Simulation summary

## Ca5Ga2HI (space group I4/mcm)
PBEsol results
magnetic moment per atom: 0.0 μ_B/atom

## Tl2HfO3 (space group Pnma)
HSE06 results
calculated band-gap energy: 2.6 eV

## two-layer pseudowollastonite (CaSiO3), ion: H, by: interstitial, directions: 1
SCAN (on a learned potential's structures, which DFT didn't relax again where its forces were small, with any size correction from that potential's own relaxations) results
lowest energy barrier for long-range migration of interstitial H: 0.23 eV

## hexagonal ScPt3 (space group P63/mmc)
r2SCAN results
modulus of elasticity in shear: 94 GPa
modulus of elasticity in tension: 246 GPa

## CoRhGa2 (space group P4/mmm)
r2SCAN results
modulus of elasticity in shear: 82 GPa
modulus of elasticity in tension: 216 GPa

## triclinic Li7AlNb2O10(1-13) (space group P-1)
r2SCAN results
surface energy per unit area: 1.0 J m-2

## tetragonal AgInSn2Se2S4 (space group I41/amd)
r2SCAN results
enthalpy of formation: -0.5 eV per atom

## cubic Ba2CdSeO6 (space group Fm-3m)
r2SCAN results
crystallographic density D_x: 6.84 g/cm^3
formation energy with respect to competing phases: 37 meV per atom
atomization energy per atom: 4.38 eV per atom

## SrCaY2Sc4Ga2Si2S4 (space group P21/m)
r2SCAN results
modulus of elasticity in shear: 56 GPa
modulus of elasticity in tension: 137 GPa

## cubic Ra2RuH6(551) (space group Fm-3m)
r2SCAN+rVV10 results
surface energy per unit area: 0.7 J m-2

## Pb5V3O12F (space group P-1), no spin
r2SCAN+U results
crystallographic density D_x: 6.94 g/cm^3

## RaGe4O9 (space group P-6c2)
r2SCAN results
enthalpy of formation: -2.1 eV per atom